Computed values

H-passivated Si(001)-(2×1) with −1.5% biaxial in-plane strain, reaction GeH4(g) + H* → GeH3* + H2(g) (exchange with a surface group; the molecule's Ge atom gives one of its own H atoms to the leaving group, and takes the surface's) at a surface Si atom, 2.29 nm² surface cell; ωB97M-V//r2SCAN+rVV10 with a CCSD(T) cluster correction (remark: not checked against measurements; a lower path may exist); energy barrier measured from the adsorbed state 2.24 eV; apparent activation energy (TS relative to the separated reactants) 2.00 eV; ΔE‡_rev (adsorbed products) 2.34 eV; ΔE‡_overall, largest rise from any state to a subsequent one, desorption step included 2.24 eV
β-phase Si<sub>3</sub>N<sub>4</sub>(0001) covered by 6.0 OH and 6.0 NH per nm², reaction O-H* + butanal → O-(butanal·H)*, 1.50 nm² supercell; r2SCAN+rVV10 (remark: not checked against measurements; the slab has a lower form); reaction energy from the separated reactants to the adsorbed products -0.89 eV
4H-SiC, fluorine interstitial, 4H polytype, charge +1, Cs symmetry, atom: the defect's F, with 1 C and 1 Si as neighbours; r²SCAN; on-site force constant along the stiffest axis (all other atoms fixed) 39.5 eV/Å²; middle eigenvalue of the on-site force-constant matrix with all other atoms held fixed 6.40 eV/Å²; on-site IFC (softest axis, other atoms fixed) 1.76 eV/Å²
(10-14) MgCl<sub>2</sub> surface, reaction Mg(acac)2* → Mg vacancy + Mg(acac)2(g) at a top Mg atom (originally bonded to 5 Cl), 1.56 nm² surface cell; RPBE//r2SCAN+rVV10 (remark: not checked against measurements); etch product desorption energy 0.13 eV